First-principles data

rhombohedral GeSnSSe (R3m); DFT-PBEsol; elastic constant C44 39.93 GPa; Poisson's ratio (Hill average) 0.244; longitudinal speed of sound in a polycrystal 4.023 km/s; transverse speed of sound in a polycrystal 2.341 km/s; elastic Debye temperature 272.7 K
trigonal ScInAl2O6 (P-3m1); MACE-MPA-0 (machine-learned potential); elastic constant C44 125.4 GPa; Poisson's ratio (Hill average) 0.283; longitudinal speed of sound in a polycrystal 8.159 km/s; transverse speed of sound in a polycrystal 4.487 km/s; elastic Debye temperature 670.8 K
hexagonal sodium nitride (P63/mmc); DFT (LDA) (remark: doubtful: the cell is unstable against strain in DFT); elastic constant C44 14.83 GPa; Poisson's ratio (Hill average) 0.391
cubic tin antimonide (Fm-3m), lattice parameters set to SnAs values; DFT-PBE; elastic constant C44 10.61 GPa
Janus SnSSe (P3m1); PET-OMat-S+D3(BJ) (machine-learned potential); elastic constant C44 9.20 GPa
rhombohedral Co2Pd2Fe (R3m); EAM (force field); elastic constant C44 49.94 GPa; Poisson's ratio (Hill average) 0.354; longitudinal speed of sound in a polycrystal 4.980 km/s; transverse speed of sound in a polycrystal 2.365 km/s; elastic Debye temperature 337.9 K
hexagonal Ti3CrW2N6 (P-6); MACE-MPA-0 (machine-learned potential); elastic constant C44 88.66 GPa; Poisson's ratio (Hill average) 0.389; longitudinal speed of sound in a polycrystal 6.243 km/s; transverse speed of sound in a polycrystal 2.657 km/s; elastic Debye temperature 412.5 K
tetragonal YSc2As3 (P4/mmm); PET-MAD-S 1.6 (machine-learned potential); elastic constant C44 51.72 GPa; Poisson's ratio (Hill average) 0.213; longitudinal speed of sound in a polycrystal 5.703 km/s; transverse speed of sound in a polycrystal 3.442 km/s; elastic Debye temperature 404.1 K